Relaxed structures from a DFT study of interstitial O near the interface of amorphous HfO2 on amorphous In2O3

They can include metastable forms and reference structures, such as a clean host or a free molecule. Learned potentials proposed many of the starting structures, and made any amorphous part.

A periodic cell (Hf40In52O159, charge -1, net moment 1 μB), relaxed in r2SCAN:
251
Lattice="11 0 0 0 11 0 0 0 26.2338" pbc="T T T"
Hf 5.59 5.519 0.316
Hf 7.79 8.09 0.273
In 1.809 5.545 0.395
O 3.852 6.419 0.381
O 10.696 4.581 0.468
O 9.625 7.109 0.511
O 0.871 0.897 0.572
O 4.719 9.762 0.633
In 9.716 0.244 0.697
O 7.625 0.977 0.805
O 2.535 3.642 0.964
O 2.126 9.598 1.178
In 3.622 8.163 1.433
In 5.62 0.423 1.469
In 0.591 2.893 1.493
O 6.517 7.153 1.525
O 3.618 1.33 1.643
O 8.717 9.451 1.654
In 10.99 8.534 1.81
O 9.773 1.964 2.016
In 7.8 2.906 1.988
O 1.667 7.113 1.973
O 5.411 4.728 2.131
In 9.932 5.663 2.271
In 1.978 0.251 2.473
O 5.943 2.146 2.608
In 4.058 3.156 2.718
O 0.71 4.712 2.897
O 8.165 4.817 2.977
O 0.158 10.209 3.164
O 1.168 1.967 3.385
In 6.142 6.257 3.412
O 4.256 7.526 3.373
In 7.606 9.464 3.364
O 5.702 10.344 3.391
O 10.199 7.387 3.486
In 2.099 6.39 3.84
O 8.074 2.173 4.015
In 10.046 1.424 4.113
O 3.26 4.551 4.163
O 7.303 7.722 4.329
O 2.715 10.623 4.498
In 6.283 1.12 4.63
O 4.278 2.121 4.663
In 1.304 3.636 4.681
In 4.281 9.139 4.798
O 8.109 10.722 4.908
In 8.112 3.948 5.112
In 0.858 9.684 5.121
O 10.256 3.323 5.193
O 2.272 8.06 5.227
O 6.202 5.249 5.278
In 9.11 7.453 5.371
O 1.145 5.644 5.609
O 10.706 0.417 5.793
In 4.686 3.844 5.812
O 8.901 5.579 6.055
In 3.201 0.969 6.162
O 6.633 2.667 6.191
O 5.131 10.861 6.175
O 10.46 8.758 6.398
O 1.8 2.593 6.455
O 4.721 8.069 6.573
In 8.94 10.277 6.761
In 10.635 4.822 6.912
In 2.546 6.728 6.933
In 6.018 6.455 7.133
O 7.804 8.216 7.061
O 4.125 5.34 7.204
O 4.202 2.446 7.491
In 0.275 1.606 7.562
O 1.909 10.914 7.625
In 6.078 1.59 7.898
O 9.863 3.135 7.913
In 5.723 9.52 7.851
O 1.469 5.019 8.124
O 7.409 10.924 8.123
O 10.118 0.051 8.42
O 1.619 7.713 8.485
In 2.897 3.645 8.575
O 7.177 5.29 8.594
O 9.843 6.021 8.607
In 0.48 9.405 8.601
O 4.719 0.054 9.018
In 8.241 7.333 8.992
O 6.027 7.798 9.009
O 1.505 2.157 9.407
In 9.021 4.071 9.53
In 2.721 0.405 9.644
In 0.675 6.175 9.628
O 6.495 2.402 9.746
O 9.689 8.81 9.665
In 8.658 10.909 10.029
O 4.026 4.389 10.097
In 6.051 4.454 10.159
O 1.453 9.977 10.448
O 9.407 1.885 10.701
O 10.723 4.584 10.657
In 5.558 0.862 10.931
O 6.668 10.033 10.863
O 7.953 7.365 11.137
In 5.717 8.027 11.115
In 0.403 2.682 11.202
O 3.628 7.432 11.217
O 7.892 4.316 11.326
O 3.583 1.192 11.413
O 0.655 7.071 11.477
O 5.787 5.921 11.684
In 9.793 8.223 11.752
In 2.075 8.606 11.888
O 1.981 4.216 11.98
In 3.736 5.419 11.981
O 9.084 10.238 12.016
O 6.807 1.177 12.519
In 8.331 2.598 12.471
In 7.669 5.958 12.722
In 0.25 5.356 12.82
O 0.942 1.435 12.878
In 2.979 2.419 13.073
O 10.252 3.559 13.052
O 4.619 3.681 13.125
O 5.886 8.606 13.185
In 7.22 10.224 13.176
O 9.558 6.753 13.341
O 0.254 8.985 13.262
In 10.41 10.872 13.475
O 3.191 9.089 13.559
O 9.228 1.473 14.083
O 3.982 6.075 14.147
O 7.264 3.444 14.235
O 1.622 3.78 14.476
O 3.637 1.068 14.625
O 6.733 5.996 14.577
O 0.817 6.345 14.65
O 8.822 9.298 14.629
Hf 0.121 2.546 14.699
Hf 4.566 8.071 14.718
Hf 5.466 4.27 14.821
In 2.268 10.454 14.801
Hf 10.499 7.926 15.077
O 6.879 0.277 15.154
O 0.482 0.448 15.257
Hf 2.457 5.455 15.512
Hf 7.944 2.133 15.661
O 9.679 3.529 15.745
O 1.236 8.774 15.67
O 6.243 8.401 15.833
O 3.666 3.845 15.98
O 3.887 9.728 16.058
Hf 4.93 0.592 16.177
O 5.917 2.551 16.287
O 9.246 6.459 16.251
O 3.39 7.146 16.337
Hf 7.178 6.782 16.458
Hf 8.081 9.989 16.464
O 9.123 0.742 16.639
O 0.88 2.361 16.722
O 5.739 5.326 16.729
O 10.057 9.28 16.882
Hf 9.391 4.674 17.325
O 1.76 5.008 17.368
Hf 2.285 8.477 17.351
Hf 0.079 0.67 17.455
O 8.035 3.162 17.545
O 6.253 10.673 17.495
O 3.671 1.112 17.647
Hf 2.595 3.065 17.639
O 7.858 8.308 17.767
O 1.545 10.352 17.877
Hf 6.246 3.935 18.02
O 0.686 7.419 18.092
O 7.662 5.565 18.27
O 4.419 3.361 18.586
O 10.625 4.398 18.807
Hf 9.928 8.542 18.784
O 8.504 10.306 18.833
O 1.502 1.575 19.033
O 10.06 1.517 19.075
Hf 6.584 9.62 19.121
O 3.182 8.978 19.178
Hf 1.243 5.756 19.332
Hf 2.941 0.086 19.381
O 5.855 7.776 19.36
O 2.145 3.821 19.631
O 3.176 6.199 19.575
O 9.064 7.126 19.9
O 4.971 10.62 19.976
Hf 0.248 2.854 20.143
O 6.15 4.385 20.112
Hf 7.143 6.333 20.228
O 10.551 9.835 20.199
Hf 8.941 0.525 20.446
Hf 4.109 3.592 20.542
Hf 4.042 7.622 20.493
O 7.217 1.729 20.642
O 0.525 7.327 20.599
O 3.688 1.633 20.828
O 7.223 10.172 21.054
O 0.301 4.817 21.194
O 1.962 10.671 21.238
O 8.454 5.038 21.265
O 9.587 2.407 21.404
O 5.469 6.575 21.486
Hf 5.646 0.685 21.601
Hf 0.851 9.013 21.674
Hf 9.926 6.439 21.787
Hf 7.46 3.429 21.855
O 1.098 2.376 21.996
O 3.207 4.658 21.989
O 7.796 7.489 21.993
O 2.789 8.011 22.024
O 5.395 2.792 22.196
O 9.364 0.014 22.383
O 10.018 8.412 22.559
Hf 2.514 1.002 22.819
O 4.278 10.92 22.831
Hf 8.031 9.472 22.879
Hf 1.347 4.347 22.994
O 6.471 4.761 23.196
O 0.706 6.391 23.156
Hf 10.235 1.675 23.31
Hf 6.438 6.811 23.379
O 6.831 0.316 23.493
O 6.07 8.828 23.477
O 8.265 2.836 23.612
Hf 4.469 4.34 23.62
O 0.822 0.506 23.84
O 2.995 2.775 23.796
O 1.087 8.947 23.778
O 9.31 6.134 23.87
O 4.525 6.392 23.929
Hf 2.599 7.252 23.969
O 10.86 3.505 24.076
O 2.476 5.154 24.513
Hf 10.479 7.75 24.619
O 8.597 8.702 24.682
Hf 4.988 10.192 24.692
O 3.087 0.414 24.926
O 3.374 8.88 24.903
O 9.295 1.014 25.024
Hf 7.359 1.663 25.094
In 9.254 4.478 25.098
O 6.936 6.528 25.366
Hf 1.617 10.143 25.431
O 4.905 3.897 25.541
O 5.416 1.155 25.58
O 1.228 7.262 25.595
In 3.498 2.233 25.883
O 6.593 9.65 25.941
O 10.736 9.494 26.095
O 7.69 3.592 26.166

A periodic cell (Hf40In52O159, charge +1, net moment 1 μB), relaxed in r2SCAN:
251
Lattice="11 0 0 0 11 0 0 0 26.2338" pbc="T T T"
O 7.759 3.77 0.017
O 9.491 7.195 0.25
Hf 7.625 8.155 0.158
Hf 5.859 5.305 0.341
In 1.955 5.553 0.313
O 5.795 9.396 0.296
O 0.031 4.597 0.419
O 4.15 6.289 0.366
In 9.815 0.326 0.585
O 1.05 0.846 0.58
O 7.701 0.967 0.712
O 2.735 3.631 0.983
O 2.771 9.666 1.108
In 4.205 8.141 1.318
In 5.734 0.278 1.418
In 0.766 2.934 1.451
O 3.785 1.232 1.603
O 6.715 7.016 1.628
O 8.542 9.436 1.611
O 2.299 7.025 1.827
In 10.47 8.434 1.837
O 9.9 2.033 1.895
In 7.909 2.848 2.088
O 5.627 4.508 2.161
In 2.108 0.127 2.454
O 1.22 7.638 2.621
O 6.113 1.937 2.681
In 4.219 2.986 2.729
O 1.029 4.826 2.965
O 0.107 10.267 3.103
O 8.233 4.643 3.227
O 1.387 1.952 3.291
In 7.5 9.078 3.341
O 5.662 10.132 3.274
O 4.426 7.399 3.402
In 6.396 5.947 3.497
In 10.156 5.385 3.631
O 9.757 7.504 3.658
In 10.304 1.347 3.917
In 2.521 6.315 3.863
O 8.276 1.892 4.1
O 3.535 4.415 4.208
O 2.689 10.49 4.487
In 6.381 0.863 4.595
O 7.024 7.573 4.602
O 4.368 1.922 4.68
In 1.564 3.565 4.679
O 10.429 3.389 4.785
In 4.318 8.986 4.836
In 0.821 9.489 4.991
O 7.939 10.314 4.965
O 2.33 7.977 5.281
In 8.29 3.603 5.395
O 6.417 4.975 5.451
O 1.327 5.543 5.621
In 8.881 7.527 5.639
O 10.761 0.416 5.724
O 9.3 5.516 5.724
In 4.834 3.633 5.847
In 3.21 0.802 6.133
O 6.731 2.357 6.218
O 5.12 10.628 6.184
O 1.858 2.524 6.462
O 10.406 8.798 6.467
O 4.641 7.863 6.673
In 9.045 10.498 6.667
In 10.817 4.848 7.008
In 2.664 6.694 7.011
In 6.027 6.288 7.166
O 4.185 5.132 7.253
O 7.619 7.817 7.263
In 0.337 1.551 7.537
O 4.23 2.264 7.486
O 9.689 3.07 7.476
O 1.906 10.865 7.641
In 6.037 1.313 7.868
In 5.735 9.287 7.906
O 7.436 10.715 8.074
O 1.575 4.971 8.188
O 10.143 0.057 8.419
In 2.991 3.558 8.531
O 10.063 6.188 8.538
O 7.261 5.121 8.62
O 1.655 7.643 8.552
In 0.416 9.281 8.6
O 4.726 10.908 9.021
In 8.216 7.124 9.174
O 5.93 7.606 9.15
In 8.654 3.47 9.309
O 1.484 2.155 9.381
In 2.681 0.332 9.612
O 6.635 2.35 9.597
O 9.585 8.779 9.676
In 0.897 6.047 9.814
O 10.347 4.504 10.018
In 8.64 10.761 9.981
O 4.016 4.167 10.2
In 6.005 4.45 10.201
O 1.373 9.96 10.447
O 9.365 1.833 10.602
O 6.704 9.973 10.839
In 5.604 0.775 10.856
In 0.334 2.885 11.068
O 7.9 7.306 11.242
O 3.523 7.402 11.242
In 5.653 7.983 11.196
O 3.627 1.107 11.327
O 7.812 4.255 11.284
O 1.642 4.724 11.5
O 0.477 7.155 11.491
O 5.721 5.88 11.75
In 9.693 8.257 11.823
In 1.992 8.615 11.914
In 3.646 5.409 11.987
O 9.061 10.295 12.028
In 8.277 2.588 12.404
O 6.743 1.185 12.493
O 0.974 1.619 12.739
O 10.224 3.69 12.802
In 7.662 5.829 12.772
In 3.054 2.215 13.003
In 0.21 5.519 12.979
O 4.424 3.709 13.123
O 5.814 8.696 13.187
In 7.207 10.253 13.214
O 0.204 9.062 13.294
In 10.473 0.001 13.35
O 9.489 6.792 13.42
O 3.132 9.114 13.565
O 9.271 1.603 13.996
O 7.201 3.558 14.131
O 1.549 4.022 14.213
O 3.967 6.117 14.157
O 3.651 1.045 14.597
Hf 0.127 2.685 14.593
O 6.685 6.079 14.589
O 8.757 9.366 14.648
O 0.776 6.503 14.747
Hf 4.529 8.135 14.735
Hf 5.377 4.368 14.805
In 2.249 10.475 14.84
O 6.888 0.4 15.131
O 0.499 0.585 15.132
Hf 10.439 8.074 15.135
Hf 2.417 5.56 15.522
Hf 7.926 2.257 15.579
O 9.679 3.697 15.597
O 1.197 8.883 15.716
O 6.194 8.495 15.835
O 3.57 3.903 15.915
O 3.869 9.796 16.084
Hf 4.926 0.667 16.188
O 5.89 2.66 16.224
O 9.216 6.589 16.254
O 3.341 7.231 16.331
Hf 7.14 6.887 16.453
Hf 8.071 10.127 16.472
O 9.124 0.891 16.569
O 0.876 2.494 16.585
O 5.683 5.405 16.71
O 10.043 9.442 16.887
Hf 9.395 4.785 17.251
Hf 0.07 0.805 17.389
O 8.035 3.284 17.428
O 1.714 5.105 17.357
Hf 2.259 8.564 17.382
O 6.25 10.78 17.474
O 3.652 1.22 17.612
Hf 2.556 3.172 17.634
O 7.848 8.423 17.75
O 1.509 10.463 17.861
Hf 6.238 4.027 17.988
O 0.636 7.532 18.103
O 7.652 5.656 18.229
O 4.39 3.492 18.533
O 10.589 4.493 18.766
Hf 9.906 8.67 18.797
O 8.473 10.432 18.809
O 1.48 1.722 18.934
O 10.062 1.6 19.03
Hf 6.565 9.721 19.112
O 3.163 9.106 19.173
Hf 1.185 5.872 19.344
O 5.829 7.881 19.312
Hf 2.913 0.205 19.353
O 3.116 6.339 19.529
O 2.117 3.94 19.619
O 9.045 7.245 19.894
O 4.954 10.754 19.904
Hf 0.219 2.97 20.108
O 6.138 4.49 20.066
Hf 7.145 6.438 20.18
O 10.488 9.945 20.238
Hf 8.927 0.635 20.423
Hf 4.088 3.696 20.505
Hf 4.015 7.729 20.461
O 7.19 1.829 20.586
O 0.49 7.463 20.621
O 3.664 1.737 20.766
O 7.174 10.271 21.056
O 0.264 4.944 21.161
O 1.913 10.797 21.191
O 9.56 2.531 21.336
O 8.424 5.174 21.269
O 5.473 6.695 21.427
Hf 5.611 0.809 21.527
Hf 0.834 9.14 21.705
Hf 7.439 3.531 21.811
Hf 9.896 6.567 21.822
O 1.075 2.506 21.969
O 3.184 4.729 21.961
O 7.79 7.619 21.996
O 2.777 8.139 21.998
O 5.364 2.883 22.142
O 9.31 0.16 22.374
O 10.009 8.553 22.624
O 4.245 10.955 22.729
Hf 2.441 1.087 22.812
Hf 8.052 9.581 22.875
Hf 1.308 4.463 22.963
O 0.703 6.496 23.148
O 6.434 4.835 23.159
Hf 10.207 1.836 23.273
Hf 6.4 6.855 23.316
O 6.774 0.381 23.527
O 8.18 2.858 23.527
Hf 4.436 4.409 23.601
O 6.154 8.883 23.634
O 0.775 0.646 23.808
O 2.998 2.826 23.805
O 4.48 6.482 23.798
O 1.151 9.075 23.81
O 9.296 6.295 23.896
Hf 2.596 7.352 23.937
O 10.764 3.695 24.001
O 2.504 5.228 24.476
Hf 4.993 10.313 24.522
Hf 10.464 7.902 24.674
O 8.585 9.045 24.781
O 3.101 0.427 24.853
O 3.513 8.906 24.922
O 9.313 1.218 25.011
Hf 7.364 1.817 25.073
In 9.43 4.782 25.344
O 6.88 6.586 25.324
O 5.061 3.799 25.451
O 5.46 1.068 25.613
O 1.269 7.371 25.604
Hf 1.766 10.092 25.576
In 3.561 2.212 25.871
O 10.836 9.548 26.225

A periodic cell (Hf40In52O159), relaxed in r2SCAN:
251
Lattice="11 0 0 0 11 0 0 0 26.2338" pbc="T T T"
Hf 5.572 5.495 0.29
Hf 7.835 7.974 0.299
In 1.775 5.551 0.428
O 3.828 6.396 0.379
O 10.669 4.554 0.491
O 0.894 0.866 0.561
O 9.629 7.055 0.551
O 5.109 9.628 0.622
In 9.708 0.207 0.696
O 7.597 0.899 0.798
O 2.528 3.64 0.936
O 2.425 9.724 1.126
In 0.6 2.86 1.446
In 3.665 8.131 1.434
In 5.582 0.498 1.51
O 6.486 7.12 1.519
O 3.621 1.355 1.631
O 8.662 9.415 1.644
In 10.912 8.484 1.866
O 9.774 1.936 1.989
In 7.815 2.885 2.003
O 1.671 7.208 1.982
O 5.394 4.719 2.103
In 9.941 5.59 2.34
In 1.997 0.241 2.497
O 5.957 2.18 2.651
In 4.052 3.17 2.725
O 0.797 4.752 2.85
O 8.148 4.787 2.988
O 0.19 10.171 3.132
O 1.176 1.982 3.348
In 6.128 6.215 3.414
O 4.253 7.514 3.383
In 7.531 9.448 3.351
O 5.638 10.351 3.367
O 10.149 7.343 3.509
In 2.126 6.416 3.833
O 8.091 2.139 4.03
In 10.08 1.47 4.098
O 3.289 4.566 4.16
O 7.258 7.705 4.315
O 2.689 10.627 4.501
In 6.273 1.098 4.657
O 4.266 2.11 4.662
In 1.342 3.651 4.661
In 4.251 9.134 4.823
O 8.016 10.67 4.923
O 10.277 3.377 5.105
In 8.102 3.92 5.135
In 0.838 9.681 5.133
O 2.261 8.075 5.227
O 6.208 5.214 5.274
In 9.049 7.446 5.387
O 1.177 5.648 5.59
O 10.668 0.416 5.763
In 4.687 3.822 5.826
O 8.903 5.559 6.046
In 3.187 0.958 6.165
O 6.626 2.633 6.204
O 5.097 10.819 6.168
O 1.779 2.569 6.421
O 10.405 8.764 6.383
O 4.676 8.034 6.591
In 8.919 10.298 6.749
In 10.656 4.83 6.879
In 2.586 6.729 6.93
In 6.03 6.443 7.13
O 7.738 8.136 7.06
O 4.145 5.32 7.208
O 4.186 2.422 7.494
In 0.272 1.591 7.559
O 1.881 10.89 7.6
O 9.853 3.128 7.842
In 6.06 1.561 7.914
In 5.698 9.485 7.869
O 1.489 5 8.092
O 7.386 10.887 8.113
O 10.102 0.042 8.406
O 1.603 7.703 8.452
In 2.9 3.627 8.598
O 7.189 5.265 8.584
O 9.851 6.015 8.588
In 0.457 9.389 8.592
O 4.704 0.032 9.011
In 8.226 7.3 8.998
O 6.01 7.772 9.035
O 1.501 2.128 9.388
In 9.039 4.056 9.484
In 2.709 0.373 9.634
In 0.69 6.149 9.594
O 6.483 2.378 9.749
O 9.652 8.814 9.653
In 8.637 10.871 10.04
O 4.045 4.392 10.087
In 6.067 4.437 10.154
O 1.445 9.943 10.431
O 10.758 4.523 10.599
O 9.405 1.832 10.677
In 5.54 0.848 10.936
O 6.662 10.028 10.859
O 7.957 7.331 11.143
In 5.733 8.004 11.143
In 0.399 2.615 11.195
O 3.641 7.41 11.25
O 7.923 4.29 11.284
O 3.565 1.175 11.399
O 0.652 7.046 11.433
O 5.806 5.889 11.702
In 9.793 8.205 11.722
O 2.006 4.175 11.945
In 2.072 8.583 11.885
In 3.751 5.392 11.982
O 9.048 10.2 12.067
In 8.34 2.571 12.436
O 6.785 1.186 12.522
In 0.288 5.297 12.741
In 7.699 5.89 12.717
O 0.942 1.397 12.882
O 10.265 3.526 13.012
In 2.976 2.397 13.074
O 4.614 3.664 13.129
O 5.882 8.626 13.206
O 0.253 8.953 13.209
In 7.194 10.246 13.201
O 9.59 6.708 13.303
In 10.393 10.827 13.522
O 3.159 9.065 13.58
O 9.226 1.47 14.07
O 7.277 3.499 14.17
O 4.04 6.05 14.171
O 1.634 3.756 14.457
O 0.894 6.319 14.526
O 3.643 1.047 14.616
O 6.802 6.024 14.58
Hf 0.123 2.533 14.7
Hf 4.556 8.07 14.735
Hf 5.473 4.309 14.799
O 8.922 9.264 14.769
In 2.252 10.446 14.814
Hf 10.524 7.799 14.961
O 6.909 0.289 15.156
O 0.48 0.447 15.262
Hf 2.473 5.439 15.501
Hf 7.94 2.191 15.618
O 9.685 3.578 15.702
O 1.14 8.752 15.687
O 6.192 8.392 15.882
O 3.669 3.85 15.979
O 3.865 9.735 16.068
Hf 4.937 0.608 16.167
O 5.921 2.586 16.246
O 9.32 6.492 16.234
O 3.348 7.161 16.315
Hf 7.213 6.829 16.441
Hf 8.156 10.086 16.531
O 9.112 0.874 16.648
O 0.871 2.369 16.715
O 5.748 5.378 16.708
O 10.162 9.658 17.157
Hf 9.411 4.695 17.303
Hf 2.27 8.501 17.34
O 1.739 5.032 17.354
Hf 0.06 0.638 17.481
O 8.028 3.221 17.507
O 6.252 10.675 17.477
O 3.696 1.159 17.641
Hf 2.578 3.064 17.621
O 7.971 8.355 17.739
O 1.648 10.402 17.83
Hf 6.241 3.986 17.995
O 0.673 7.451 18.117
O 7.68 5.613 18.254
O 4.412 3.418 18.568
O 10.615 4.415 18.813
Hf 9.972 8.583 18.844
O 8.42 10.382 18.898
O 1.492 1.575 19.042
O 10.053 1.523 19.104
Hf 6.558 9.649 19.124
O 3.186 8.971 19.188
Hf 1.232 5.772 19.328
Hf 2.944 0.105 19.354
O 5.87 7.785 19.356
O 2.126 3.83 19.619
O 3.175 6.18 19.601
O 9.056 7.152 19.936
O 4.97 10.684 19.933
Hf 0.237 2.871 20.135
O 6.162 4.414 20.098
Hf 7.156 6.352 20.218
O 10.528 9.876 20.269
Hf 8.923 0.556 20.475
Hf 4.094 3.638 20.515
Hf 4.039 7.621 20.496
O 0.512 7.377 20.607
O 7.207 1.761 20.65
O 3.68 1.674 20.814
O 7.166 10.193 21.102
O 0.298 4.856 21.195
O 1.962 10.682 21.229
O 8.455 5.069 21.294
O 9.575 2.443 21.422
O 5.482 6.595 21.499
Hf 5.627 0.733 21.557
Hf 0.866 9.034 21.711
Hf 9.922 6.473 21.8
Hf 7.461 3.456 21.858
O 1.08 2.403 21.998
O 3.197 4.684 21.989
O 7.813 7.516 22.026
O 2.806 8.019 22.047
O 5.384 2.822 22.187
O 9.314 0.055 22.428
O 10.021 8.455 22.619
Hf 2.483 1.029 22.786
O 4.253 10.912 22.758
Hf 8.02 9.486 22.891
Hf 1.338 4.379 22.994
O 6.472 4.77 23.199
O 0.713 6.432 23.159
Hf 10.225 1.705 23.32
Hf 6.444 6.812 23.38
O 6.782 0.318 23.547
O 6.073 8.834 23.483
O 8.251 2.846 23.626
Hf 4.463 4.346 23.599
O 0.813 0.523 23.835
O 2.989 2.788 23.785
O 1.12 8.966 23.817
O 9.326 6.169 23.905
O 4.542 6.394 23.968
Hf 2.615 7.261 23.997
O 10.85 3.537 24.083
O 2.472 5.167 24.516
Hf 10.491 7.779 24.632
Hf 4.958 10.256 24.566
O 8.557 8.765 24.769
O 3.101 0.432 24.873
O 3.422 8.895 24.939
O 9.292 1.044 25.054
Hf 7.354 1.679 25.11
In 9.236 4.492 25.109
O 6.977 6.46 25.368
O 4.921 3.861 25.516
Hf 1.649 10.17 25.465
O 5.411 1.102 25.616
O 1.223 7.256 25.606
In 3.489 2.248 25.859
O 6.287 9.389 26.021
O 7.688 3.57 26.192
O 10.787 9.467 26.169

A periodic cell (Hf40In52O159, charge +2), relaxed in r2SCAN:
251
Lattice="11 0 0 0 11 0 0 0 26.2338" pbc="T T T"
O 10.891 9.488 0.003
O 0.059 4.493 0.237
Hf 7.749 8.111 0.202
O 5.842 9.453 0.234
In 1.954 5.523 0.282
O 9.556 7.161 0.326
Hf 5.598 5.456 0.353
O 1.077 0.78 0.567
O 3.934 6.478 0.616
In 9.797 0.197 0.687
O 7.73 0.844 0.746
O 2.725 3.588 0.996
In 0.712 2.842 1.287
In 5.76 0.314 1.389
O 2.627 9.335 1.462
O 3.767 1.14 1.578
In 4.567 8.268 1.579
O 6.516 7.181 1.67
O 8.654 9.343 1.677
O 9.864 2.003 1.869
In 10.696 8.356 1.868
In 7.891 2.903 2.06
O 5.575 4.561 2.129
O 1.847 8.325 2.231
O 1.338 5.959 2.31
In 2.062 0.206 2.495
O 6.075 1.963 2.653
In 4.149 3.018 2.691
O 0.742 4.707 2.803
O 8.204 4.789 2.985
O 5.537 9.957 3.097
O 0.059 10.385 3.058
O 1.369 2.068 3.235
In 7.501 9.193 3.371
In 6.444 5.951 3.504
O 4.424 7.417 3.562
In 10.004 5.439 3.724
O 10.29 7.544 3.794
In 10.261 1.461 3.9
In 2.549 6.518 3.936
O 8.217 2.064 4.107
O 3.431 4.503 4.136
O 7.414 7.515 4.452
O 2.606 10.582 4.503
In 6.305 1.011 4.615
O 4.3 2.025 4.644
O 10.412 3.475 4.715
In 1.537 3.634 4.69
In 4.221 9.11 4.912
In 0.714 9.556 4.944
O 7.808 10.493 4.934
O 2.257 8.096 5.335
O 6.378 5.029 5.442
O 1.237 5.62 5.503
In 8.272 3.578 5.585
O 10.667 0.515 5.693
O 9.196 5.495 5.729
In 4.753 3.737 5.824
In 9.008 7.527 5.821
O 5.058 10.736 6.123
In 3.147 0.885 6.156
O 6.639 2.413 6.251
O 1.784 2.579 6.452
O 10.357 8.966 6.472
O 4.614 7.963 6.689
In 8.954 10.617 6.654
In 10.748 4.924 7.061
In 2.616 6.788 7.062
O 4.135 5.231 7.214
In 5.985 6.346 7.203
O 7.535 7.921 7.23
O 9.583 3.101 7.397
In 0.298 1.585 7.548
O 4.165 2.364 7.46
O 1.851 10.92 7.633
In 5.948 1.389 7.912
In 5.724 9.335 7.961
O 1.567 5.078 8.113
O 7.365 10.795 8.056
O 10.06 6.534 8.233
O 10.077 0.121 8.406
In 2.928 3.627 8.561
O 7.266 5.141 8.596
O 1.669 7.742 8.617
In 0.343 9.315 8.603
O 4.665 10.962 9.001
In 8.247 7.163 9.12
O 5.905 7.599 9.141
In 8.653 3.472 9.338
O 1.477 2.186 9.361
In 2.625 0.36 9.629
O 6.594 2.383 9.631
In 0.675 6.098 9.714
O 9.535 8.865 9.699
O 10.443 4.36 9.852
In 8.586 10.805 10.003
O 4.022 4.226 10.171
In 6.017 4.488 10.203
O 1.307 10.006 10.469
O 9.309 1.812 10.624
O 6.647 9.985 10.776
In 5.554 0.789 10.892
In 0.322 2.922 11.074
O 7.903 7.299 11.202
In 5.656 7.987 11.195
O 3.583 1.139 11.344
O 7.834 4.267 11.288
O 3.544 7.429 11.255
O 0.428 7.169 11.449
O 1.627 4.76 11.493
O 5.719 5.886 11.762
In 9.663 8.281 11.828
In 1.975 8.608 11.871
In 3.626 5.421 11.965
O 9.008 10.296 12.065
In 8.26 2.585 12.424
O 6.727 1.167 12.507
O 0.946 1.621 12.72
O 10.211 3.701 12.841
In 7.67 5.846 12.756
In 3.022 2.242 13.049
In 0.214 5.525 12.955
O 4.432 3.708 13.106
O 5.817 8.692 13.195
In 10.506 0.025 13.28
O 0.19 9.066 13.293
In 7.197 10.251 13.258
O 9.491 6.798 13.417
O 3.109 9.079 13.555
O 9.267 1.582 14.005
O 7.194 3.512 14.149
O 1.585 3.957 14.207
O 3.967 6.094 14.163
O 3.642 1.022 14.606
Hf 0.112 2.674 14.596
O 6.706 6.041 14.581
O 0.777 6.458 14.743
Hf 4.513 8.107 14.725
O 8.715 9.287 14.687
Hf 5.384 4.34 14.793
In 2.236 10.439 14.829
O 0.495 0.564 15.119
Hf 10.431 8.047 15.121
O 6.888 0.373 15.152
Hf 2.423 5.524 15.519
Hf 7.932 2.232 15.6
O 9.678 3.671 15.631
O 1.19 8.842 15.725
O 3.58 3.866 15.922
O 6.162 8.44 15.857
O 3.854 9.766 16.084
Hf 4.922 0.633 16.188
O 5.896 2.625 16.246
O 9.235 6.562 16.279
O 3.337 7.194 16.337
Hf 7.144 6.85 16.439
Hf 8.072 10.095 16.48
O 9.128 0.854 16.581
O 0.881 2.459 16.598
O 5.692 5.373 16.702
O 10.049 9.416 16.894
Hf 9.4 4.758 17.281
Hf 0.08 0.76 17.374
O 1.734 5.069 17.372
Hf 2.265 8.532 17.383
O 8.042 3.252 17.457
O 6.239 10.723 17.479
O 3.663 1.181 17.629
Hf 2.568 3.128 17.63
O 7.842 8.381 17.767
O 1.53 10.427 17.865
Hf 6.24 3.997 17.984
O 0.651 7.497 18.141
O 7.646 5.627 18.243
O 4.399 3.448 18.547
O 10.606 4.447 18.791
Hf 9.889 8.61 18.772
O 8.471 10.389 18.818
O 1.495 1.671 18.948
O 10.079 1.541 19.034
Hf 6.567 9.672 19.114
O 3.164 9.037 19.213
Hf 2.92 0.153 19.352
Hf 1.216 5.819 19.351
O 5.841 7.831 19.388
O 2.131 3.885 19.636
O 3.159 6.252 19.585
O 9.076 7.167 19.906
O 4.965 10.728 19.905
Hf 0.237 2.912 20.109
O 6.147 4.449 20.083
Hf 7.151 6.383 20.204
O 10.501 9.864 20.226
Hf 8.952 0.577 20.422
Hf 4.099 3.671 20.506
Hf 4.035 7.66 20.51
O 7.223 1.78 20.606
O 0.542 7.377 20.673
O 3.669 1.7 20.805
O 7.187 10.221 21.066
O 0.293 4.886 21.189
O 1.933 10.739 21.211
O 9.596 2.455 21.349
O 8.435 5.112 21.296
Hf 5.639 0.764 21.516
O 5.487 6.621 21.521
Hf 0.832 9.08 21.685
Hf 7.467 3.469 21.837
Hf 9.912 6.505 21.823
O 1.099 2.421 21.983
O 3.213 4.716 21.979
O 7.807 7.57 21.999
O 2.808 8.07 22.066
O 5.392 2.845 22.151
O 9.364 0.075 22.373
O 10.018 8.479 22.631
O 4.287 10.916 22.736
Hf 2.527 1.065 22.772
Hf 8.062 9.522 22.873
Hf 1.335 4.418 22.969
O 6.491 4.761 23.232
O 0.664 6.424 23.239
Hf 10.258 1.738 23.269
Hf 6.497 6.786 23.379
O 6.823 0.293 23.543
O 8.261 2.765 23.534
Hf 4.472 4.386 23.594
O 6.163 8.814 23.647
O 0.878 0.534 23.848
O 3.024 2.806 23.799
O 1.119 8.989 23.8
O 10.787 3.601 23.948
O 9.222 6.231 23.913
O 4.57 6.443 23.983
Hf 2.648 7.334 24
O 2.542 5.21 24.471
Hf 5.046 10.288 24.542
Hf 10.488 7.781 24.685
O 8.604 8.954 24.794
O 3.177 0.428 24.887
O 9.416 1.092 25.041
O 3.449 8.965 24.969
Hf 7.474 1.712 25.094
In 9.39 4.614 25.243
O 6.905 6.536 25.44
Hf 1.676 10.166 25.379
O 4.952 3.898 25.519
O 5.513 1.119 25.589
O 1.294 7.323 25.651
In 3.602 2.213 25.863
O 7.815 3.564 26.189
